Computed values

At the PET-OMat-S (machine-learned potential) level, HfNb₂CN₂ [No. 107] shows an elastic constant C44 of 100.6 GPa, a polycrystalline Poisson's ratio ν (Hill average) of 0.270, a polycrystalline longitudinal sound velocity of 6.887 km s⁻¹, a polycrystalline transverse sound velocity of 3.867 km s⁻¹ and a θ_D from the mean sound velocity of 567.8 K.
At the SevenNet-0 (machine-learned potential) level, BaCo₆As₄ [No. 139] shows an elastic constant C44 of 38.56 GPa, a polycrystalline Poisson's ratio ν (Hill average) of 0.358, a polycrystalline longitudinal sound velocity of 4.480 km s⁻¹, a polycrystalline transverse sound velocity of 2.105 km s⁻¹ and a θ_D from the mean sound velocity of 278.8 K.
At the MACE-MPA-0 (machine-learned potential) level, Ti₃TaIn₂C₂ [No. 156] shows an elastic constant C44 of 66.22 GPa, a polycrystalline Poisson's ratio ν (Hill average) of 0.276, a polycrystalline longitudinal sound velocity of 5.661 km s⁻¹, a polycrystalline transverse sound velocity of 3.151 km s⁻¹ and a θ_D from the mean sound velocity of 419.6 K.
At the SevenNet-0 (machine-learned potential) level, Mg₃RhPt₂ [No. 164] shows an elastic constant C44 of 20.46 GPa, a polycrystalline Poisson's ratio ν (Hill average) of 0.420, a polycrystalline longitudinal sound velocity of 3.835 km s⁻¹, a polycrystalline transverse sound velocity of 1.427 km s⁻¹ and a θ_D from the mean sound velocity of 193.0 K.
According to DFT-PBEsol, Rb₅AgO₂S [No. 123] has an elastic constant C44 of 5.86 GPa, a polycrystalline Poisson's ratio ν (Hill average) of 0.321, a polycrystalline longitudinal sound velocity of 3.231 km s⁻¹, a polycrystalline transverse sound velocity of 1.660 km s⁻¹ and a θ_D from the mean sound velocity of 176.1 K.
According to PET-OMat-S (machine-learned potential), Ti₃TaGa₂C₂ [No. 156] has an elastic constant C44 of 107.2 GPa, a polycrystalline Poisson's ratio ν (Hill average) of 0.217, a polycrystalline longitudinal sound velocity of 6.179 km s⁻¹, a polycrystalline transverse sound velocity of 3.716 km s⁻¹ and a θ_D from the mean sound velocity of 508.0 K.
According to PET-OMAD-S (machine-learned potential), Au₅Ag₂Cu [No. 139] has an elastic constant C44 of 39.65 GPa, a polycrystalline Poisson's ratio ν (Hill average) of 0.395, a polycrystalline longitudinal sound velocity of 3.406 km s⁻¹, a polycrystalline transverse sound velocity of 1.422 km s⁻¹ and a θ_D from the mean sound velocity of 189.2 K.
At the DFT-PBEsol level, Ba3SrTa2O9 [P-3m1] shows an elastic constant C44 of 52.30 GPa, a polycrystalline Poisson's ratio ν (Hill average) of 0.283, a polycrystalline longitudinal sound velocity of 4.826 km s⁻¹, a polycrystalline transverse sound velocity of 2.656 km s⁻¹ and a θ_D from the mean sound velocity of 354.1 K.
According to DFT-r2SCAN, Mn₄ZnGaC₂ [No. 187] (remark: doubtful) has an elastic constant C44 of 98.98 GPa, a polycrystalline Poisson's ratio ν (Hill average) of 0.217, a polycrystalline longitudinal sound velocity of 6.266 km s⁻¹, a polycrystalline transverse sound velocity of 3.768 km s⁻¹ and a θ_D from the mean sound velocity of 553.2 K.
According to PET-OMat-S (machine-learned potential), Ti2RuAu [P4/mmm] has an elastic constant C44 of 59.79 GPa, a polycrystalline Poisson's ratio ν (Hill average) of 0.355, a polycrystalline longitudinal sound velocity of 4.799 km s⁻¹, a polycrystalline transverse sound velocity of 2.273 km s⁻¹ and a θ_D from the mean sound velocity of 302.1 K.
According to DFT-PBEsol, K₆AsBi [No. 187] has an elastic constant C44 of 4.49 GPa, a polycrystalline Poisson's ratio ν (Hill average) of 0.298, a polycrystalline longitudinal sound velocity of 2.782 km s⁻¹, a polycrystalline transverse sound velocity of 1.492 km s⁻¹ and a θ_D from the mean sound velocity of 144.6 K.
According to SevenNet-0 (machine-learned potential), K₂MnReF₁₂ [No. 166] has an elastic constant C44 of 5.06 GPa, an ω_max(Γ) of the simulation cell of 668.8 cm⁻¹, a mixing energy relative to KReF₆ and KMnF₆ in the R3̄m structure of -98.11 meV atom⁻¹, a polycrystalline Poisson's ratio ν (Hill average) of 0.387, a polycrystalline longitudinal sound velocity of 2.672 km s⁻¹ and a polycrystalline transverse sound velocity of 1.149 km s⁻¹.
At the PET-OMAD-S (machine-learned potential) level, MoRu3Al2 [P4/mmm] shows an elastic constant C44 of 134.2 GPa, a polycrystalline Poisson's ratio ν (Hill average) of 0.296, a polycrystalline longitudinal sound velocity of 6.375 km s⁻¹, a polycrystalline transverse sound velocity of 3.433 km s⁻¹ and a θ_D from the mean sound velocity of 478.4 K.
According to PET-MAD-S 1.6 (machine-learned potential), Mg2Rh3Ge2 [R-3m] has an elastic constant C44 of 57.50 GPa, a polycrystalline Poisson's ratio ν (Hill average) of 0.335, a polycrystalline longitudinal sound velocity of 4.884 km s⁻¹, a polycrystalline transverse sound velocity of 2.431 km s⁻¹ and a θ_D from the mean sound velocity of 324.8 K.
At the PET-OMAD-S (machine-learned potential) level, K₂SrCr₂O₈ [No. 166] shows an elastic constant C44 of 18.27 GPa, a polycrystalline Poisson's ratio ν (Hill average) of 0.300, a polycrystalline longitudinal sound velocity of 4.394 km s⁻¹, a polycrystalline transverse sound velocity of 2.350 km s⁻¹ and a θ_D from the mean sound velocity of 318.8 K.
At the SevenNet-l3i5 (machine-learned potential) level, In3GaAsSb3 [R3m] shows an elastic constant C44 of 13.49 GPa, a polycrystalline Poisson's ratio ν (Hill average) of 0.320, an empirical Vickers hardness estimate of 2.267 GPa, a polycrystalline longitudinal sound velocity of 3.259 km s⁻¹, a polycrystalline transverse sound velocity of 1.676 km s⁻¹ and a θ_D from the mean sound velocity of 173.9 K.